First-principles data

crystal & system & functional & remark & result \\
\hline
clean Si(100)-p(2×2) with buckled dimers & one impact of a neutral 5 eV F atom, normal incidence, aimed 0.1 Å from the topmost Si atom, impact parameters 0.10 Å to top-layer Si and 1.82 Å to Si lying 1.4 Å below the top, slab temperature 0 K, depth measured from the topmost host atom (negative above it) & r2SCAN molecular dynamics & the total energy wasn't well conserved; one trajectory, not a mean & E_kin,slab(t = 94.4 fs) 2.59 eV; E_kin,slab(t = 127.4 fs) 2.23 eV; E_kin,slab(t = 169.5 fs) 3.71 eV; E_kin,slab(t = 217.5 fs) 3.14 eV; E_kin,slab(t = 237.3 fs) 3.94 eV; E_kin,slab(t = 297.3 fs) 4.24 eV \\
clean TiN(100) surface & one impact of a neutral 25 eV H atom, 0° (normal) incidence, 1.08 Å from N at the surface top and 1.12 Å from Ti 0.2 Å below the top, 0 K, depth below the topmost host atom, negative for positions above it & r2SCAN molecular dynamics & the total energy wasn't well conserved; one trajectory, not a mean; leaves out the loss to the electrons, which may be larger & E_kin,slab(t = 5.7 fs) 0.11 eV; E_kin,slab(t = 6.8 fs) 0.17 eV; E_kin,slab(t = 19.5 fs) 1.88 eV; E_kin,slab(t = 25.6 fs) 3.36 eV; E_kin,slab(t = 33.3 fs) 4.42 eV; E_kin,slab(t = 49.1 fs) 4.01 eV \\
pristine Cu(111) & one impact of a neutral 50 eV Ar atom, polar angle of incidence 55°, impact parameters of 1.03 Å and 1.82 Å with respect to two first-layer Cu atoms, surface temperature 0 K, depth counted downward from the top host atom & r2SCAN molecular dynamics & one trajectory, not a mean & E_kin,slab(t = 26.1 fs) 0.05 eV; E_kin,slab(t = 30.6 fs) 1.27 eV; E_kin,slab(t = 31.6 fs) 2.36 eV; E_kin,slab(t = 45.8 fs) 8.72 eV; E_kin,slab(t = 66 fs) 8.91 eV; E_kin,slab(t = 80.8 fs) 6.40 eV \\
non-crystalline Al2O3 with F, in reconstructed form & one impact of a neutral 25 eV H atom, normal incidence, impact parameters 1.32 Å to F (0.7 Å above the surface) and 1.45 Å to Al (0.5 Å below), slab at 0 K, depth measured from the topmost host atom, positive inward & r2SCAN molecular dynamics & one trajectory, not a mean; a learned potential made the glass & E_kin,slab(t = 0.1 fs) 0.00 eV; E_kin,slab(t = 1 fs) 0.00 eV; E_kin,slab(t = 2 fs) 0.00 eV; E_kin,slab(t = 2.9 fs) 0.00 eV; E_kin,slab(t = 3.8 fs) 0.00 eV; E_kin,slab(t = 4.7 fs) 0.01 eV \\
free sheet of graphene & one impact of a neutral 5 eV Cl atom, incident along the normal, on a line that passes 1.10 Å from C at the top and 1.11 Å from C at the top, slab at 0 K, depths below the host's highest atom, negative above it & r2SCAN molecular dynamics & one trajectory, not a mean & E_kin,slab(t = 1.3 fs) 0.00 eV; E_kin,slab(t = 12.2 fs) 0.00 eV; E_kin,slab(t = 24.9 fs) 0.11 eV; E_kin,slab(t = 36.4 fs) 1.13 eV; E_kin,slab(t = 54.5 fs) 2.86 eV; E_kin,slab(t = 80.5 fs) 2.64 eV \\
pristine W(100) & one impact of a neutral 25 eV He atom, perpendicular impact on a slab at 0 K, lateral offsets of 1.18 and 1.79 Å from two uppermost W atoms, depth positive below the highest host atom and negative above & r2SCAN molecular dynamics & one trajectory, not a mean & E_kin,slab(t = 212.7 fs) 7.04 eV; E_kin,slab(t = 255.4 fs) 8.21 eV; E_kin,slab(t = 339.4 fs) 6.31 eV \\
GaN(0001), with three Cl for every four top Ga atoms & one impact of a neutral 15 eV Ar atom, incident along the normal, aimed at a point 0.1 Å from the highest atom, which is Cl, on a line that passes 0.13 Å from Cl 2.1 Å above the top and 0.40 Å from Ga at the top, slab at 0 K, depths below the host's highest atom, negative above it & r2SCAN molecular dynamics & the total energy wasn't well conserved; one trajectory, not a mean & E_kin,slab(t = 1.3 fs) 0.00 eV; E_kin,slab(t = 8.9 fs) 0.00 eV; E_kin,slab(t = 16.6 fs) 0.02 eV; E_kin,slab(t = 25.1 fs) 1.01 eV; E_kin,slab(t = 29.7 fs) 3.40 eV; E_kin,slab(t = 54.2 fs) 9.98 eV \\
rearranged form of amorphous SiO2 with F & one impact of a neutral 35 eV Ar atom, incident along the normal, aimed at a point 0.1 Å from the highest atom, which is F, on a line that passes 0.10 Å from F 0.8 Å above the top and 1.02 Å from Si 0.4 Å below the top, slab at 0 K, depths below the host's highest atom, negative above it & r2SCAN molecular dynamics & the total energy wasn't well conserved; one trajectory, not a mean; a learned potential made the glass & E_kin,slab(t = 55.7 fs) 22.03 eV; E_kin,slab(t = 81.7 fs) 21.50 eV; E_kin,slab(t = 230.4 fs) 10.06 eV; E_kin,slab(t = 402.4 fs) 7.06 eV; E_kin,slab(t = 588.4 fs) 4.77 eV; E_kin,slab(t = 831.4 fs) 2.91 eV \\